Computed values

With LAK on r²SCAN geometries, we obtain for a Ga atom (bonded to 4 O; 3.65 Å from the defect) at an O vacancy (charge +2; the missing O was bonded to 1 In, 1 Ga and 2 Zn; nearest metals Ga at 1.9 Å, In at 2.4 Å, Zn at 2.4 Å, Zn at 2.9 Å and Zn at 3.0 Å) in a-In–Ga–Zn–O with cation ratio In:Ga:Zn = 3:1:2 (remark: such values missed their lab check; a learned potential made the glass; includes a lasting rearrangement of the glass; the sign means little, as η is near 1) a ⁷¹Ga quadrupole coupling constant (C_Q) of 29.3 MHz.
Calculations on zinc blende Ga0.75Sc0.25N with B on 4.17% of the cation sites (stress-free, one quasi-random Ga34Sc12B2N48 cell) with DFT-PBEsol (remark: not checked against measurements) yield a relative energy with respect to the wurtzite phase of 39.1 meV per formula unit.